crystal, space group, case, method, remark, result
hexagonal Gd2O3, No. 164, "As_O (4-fold site), substitution level 1/18", r2SCAN meta-GGA, -, net spin moment of the cell 85 μB; largest spin moment on one atom 6.952 μB
SnPbMgSe3, No. 156, "Pb_Se⁰ (next to 3 Mg and 3 Sn), 54-site supercell", r²SCAN+rVV10, "doubtful: the moment doesn't fit the electron count, so bands are partly filled on this k-mesh", net spin moment of the cell 0.999 μB; largest spin moment on one atom 0.163 μB
VMo2WTe8, No. 187, "Cr_W, substitution level 1/4", vdW-DF2, "doubtful: the moment doesn't fit the electron count, so bands are partly filled on this k-mesh", net spin moment of the cell 3.807 μB; largest spin moment on one atom 0.953 μB
InCo4Mn, No. 216, "V_In⁰, 24-site supercell", r²SCAN+rVV10, doubtful, net spin moment of the cell 43.6 μB
monoclinic Cu2SiS3, No. 9, "vanadium-on-Si substitution, substitution level 1/6", DFT-LDA, -, net spin moment of the cell 1 μB; largest spin moment on one atom 1.115 μB
InAl3P3Sb, R3m, "neutral In vacancy, 32-atom cell", r2SCAN meta-GGA, doubtful, net spin moment of the cell 1.074 μB
RhBaF6, No. 166, "O_F, doped with 16.7% oxygen", HSE06 hybrid DFT, -, net spin moment of the cell 2 μB; largest spin moment on one atom 0.883 μB
RbAlSbH, R3m, "neutral Sb vacancy, 32-atom cell", DFT-LDA, "doubtful: the moment doesn't fit the electron count, so bands are partly filled on this k-mesh", net spin moment of the cell 0.559 μB; largest spin moment on one atom 0.031 μB
MnS, No. 119, "Fe_Mn, substitution level 1/16", r²SCAN+rVV10, -, net spin moment of the cell 1 μB; largest spin moment on one atom 4.241 μB
Ni3CoCa2P4, No. 115, "V_Ca⁰, 40-site supercell", HSE06 hybrid DFT, doubtful, net spin moment of the cell 11.44 μB
Fe2Co, I4/mmm, "neutral Fe vacancy, 27-atom cell", GGA-PBEsol, doubtful, net spin moment of the cell 59.41 μB
BaScCuSe3, P21/m, "Br substituting for Se (next to 1 Cu and 2 Sc), 1 in 12", GGA-PBEsol, doubtful, net spin moment of the cell 0.093 μB; largest spin moment on one atom 0.018 μB
beta-InSe, P63/mmc, "C substituting for In, 1 in 16", rVV10, "doubtful: the moment doesn't fit the electron count, so bands are partly filled on this k-mesh", net spin moment of the cell 0.556 μB; largest spin moment on one atom 0.074 μB
TlCs4Cl5, No. 79, "Tl_i⁰, 40-site supercell", MS-PBEl, -, net spin moment of the cell 1 μB; largest spin moment on one atom 0.134 μB
Mo2TiSe2Te4, No. 156, "Sb_Te (site 2 of 4), substitution level 1/16", SCAN+rVV10, "doubtful: the moment doesn't fit the electron count, so bands are partly filled on this k-mesh", net spin moment of the cell 1.125 μB; largest spin moment on one atom 0.161 μB
SnSr2O4, No. 138, "K_Sr, substitution level 1/8", GGA-PBEsol, -, net spin moment of the cell 1 μB; largest spin moment on one atom 0.122 μB
C40 CrSi2, No. 180, "Cd_Si, doped with 4.17% cadmium", r2SCAN meta-GGA, -, net spin moment of the cell 1.921 μB; largest spin moment on one atom 0.917 μB
IrFeHf2, No. 123, "Fe_Ir⁰, 32-site supercell", GGA-PBEsol, doubtful, net spin moment of the cell 5.203 μB
AuK2Sb, No. 63, "K_i⁰, 32-site supercell", N12, doubtful, net spin moment of the cell 0.000 μB; largest spin moment on one atom 0.000 μB
MgC2, No. 136, "Br_Mg, substitution level 1/16", r²SCAN+rVV10, -, net spin moment of the cell 1 μB; largest spin moment on one atom 0.309 μB
karrooite (MgTi2O5), Cmcm, "Ga substituting for Mg, 25% Ga", vdW-DF-cx, doubtful, net spin moment of the cell 0.452 μB; largest spin moment on one atom 0.067 μB
WO3, No. 129, "Rh_W, substitution level 1/8", DFT-LDA, doubtful: the cell isn't fully relaxed, net spin moment of the cell 1.668 μB; largest spin moment on one atom 0.588 μB
VOF2, No. 14, "As_O, substitution level 1/8", r2SCAN meta-GGA, -, net spin moment of the cell 11 μB; largest spin moment on one atom 1.606 μB
ZrGeO4, C2/c, "Ru substituting for Zr, 1 in 4", r2SCAN meta-GGA, -, net spin moment of the cell 2 μB; largest spin moment on one atom 1.552 μB
GaAl6BN8, F-43m, "neutral B-on-N antisite (next to 1 B), 32-atom cell", GGA-PBEsol, -, net spin moment of the cell 1.999 μB; largest spin moment on one atom 0.569 μB
MgK2Cl2I2, No. 139, "H_i⁰, 35-site supercell", GGA-PBEsol, -, net spin moment of the cell 1 μB; largest spin moment on one atom 0.696 μB
wurtzite-derived Mg2PN3, -, "Ti_Mg, substitution level 1/12", r²SCAN+rVV10, -, net spin moment of the cell 2 μB; largest spin moment on one atom 1.308 μB
AuCs4HCl2, No. 10, "S_Cl (site 1 of 2), substitution level 1/8", r²SCAN+rVV10, -, net spin moment of the cell 1 μB; largest spin moment on one atom 0.804 μB
elpasolite F₆KNiRb₂, -, "neutral rubidium on the potassium site, simulation box of 40 atoms", HSE06 hybrid DFT, -, net spin moment of the cell 4 μB; largest spin moment on one atom 0.868 μB
Hg3Cd3MgS7, No. 1, "Cu_Cd (site 1 of 3), substitution level 1/6", r²SCAN+rVV10, "doubtful: the moment doesn't fit the electron count, so bands are partly filled on this k-mesh", net spin moment of the cell 0.560 μB; largest spin moment on one atom 0.212 μB
Th2S3-type Ti2O3, -, "Pb_Ti (site 2 of 2), substitution level 1/16", TM, -, net spin moment of the cell 0.084 μB; largest spin moment on one atom 0.028 μB
corundum-type In2S3, -, "Pd_In, substitution level 1/12", MGGAC, -, net spin moment of the cell 0.987 μB; largest spin moment on one atom 0.582 μB